Compound; Symmetry; Method; Valence spin splitting [meV]; Valence spin splitting coefficient α [eV Å]; Conduction spin splitting [meV]; Conduction spin splitting coefficient α [eV Å]
CaNaBr3; No. 148; r2SCAN with spin–orbit coupling; 0.00; 0.00; 0.00; 0.00